First-principles data

Nd2CuS2O14Te2 [P-1, triclinic] by r²SCAN -> rms vibrational amplitude of Te in the a direction at 298 K 0.076 Å, rms displacement of Te along the b axis at 298 K 0.088 Å, rms thermal displacement of Te atoms parallel to c at 298 K 0.083 Å, rms vibrational amplitude of S in the a direction at 298 K 0.093 Å, rms displacement of S along the b axis at 298 K 0.083 Å, rms thermal displacement of S atoms parallel to c at 298 K 0.086 Å
Bi2OF4 [C2/c, monoclinic] by r2SCAN+rVV10 -> rms vibrational amplitude of F in the a direction at 298 K 0.106 Å, rms displacement of F along the b axis at 298 K 0.130 Å, rms thermal displacement of F atoms parallel to c at 298 K 0.133 Å
ReK2I6 [P21/c, monoclinic] by r2SCAN+rVV10 -> rms vibrational amplitude of K in the a direction at 298 K 0.226 Å, rms displacement of K along the b axis at 298 K 0.217 Å, rms thermal displacement of K atoms parallel to c at 298 K 0.213 Å, rms vibrational amplitude of Re in the a direction at 298 K 0.148 Å, rms displacement of Re along the b axis at 298 K 0.150 Å, rms thermal displacement of Re atoms parallel to c at 298 K 0.145 Å
LiNd2HO3 [Immm] by r²SCAN -> rms vibrational amplitude of O in the a direction at 298 K 0.085 Å, rms displacement of O along the b axis at 298 K 0.078 Å, rms thermal displacement of O atoms parallel to c at 298 K 0.073 Å, rms vibrational amplitude of H in the a direction at 298 K 0.115 Å, rms displacement of H along the b axis at 298 K 0.138 Å, rms thermal displacement of H atoms parallel to c at 298 K 0.170 Å